DFT results

- RbVF4·2H2O (C2/c, no. 15), at 300 K: r²SCAN+U phonon frequency below which 50% of the heat is carried 50 cm^-1, phonon frequency below which 90% of the heat is carried 324 cm^-1
- Ba3SrTe4 (Cmmm), at 300 K: r²SCAN+rVV10 phonon frequency below which 50% of the heat is carried 46 cm^-1, phonon frequency below which 90% of the heat is carried 81 cm^-1
- Y2ScAlO6 (P21/c, no. 14), at 300 K: r2SCAN phonon frequency below which 50% of the heat is carried 72 cm^-1, phonon frequency below which 90% of the heat is carried 240 cm^-1
- Cr4V2O9 (P-3c1, no. 165), at 600 K: r²SCAN+U phonon frequency below which 50% of the heat is carried 103 cm^-1, phonon frequency below which 90% of the heat is carried 260 cm^-1
- TeO3 (P6322, no. 182), at 300 K: r2SCAN phonon frequency below which 50% of the heat is carried 98 cm^-1, phonon frequency below which 90% of the heat is carried 191 cm^-1
- SbAsTe3 (C2/m, no. 12), at 300 K: r²SCAN+rVV10 phonon frequency below which 50% of the heat is carried 27 cm^-1, phonon frequency below which 90% of the heat is carried 87 cm^-1
- Sr4ZrN4 (P-1, no. 2), at 300 K: r2SCAN phonon frequency below which 50% of the heat is carried 43 cm^-1, phonon frequency below which 90% of the heat is carried 146 cm^-1
- NiPd3S4 (P42/m, no. 84), at 300 K: r2SCAN phonon frequency below which 50% of the heat is carried 57 cm^-1, phonon frequency below which 90% of the heat is carried 110 cm^-1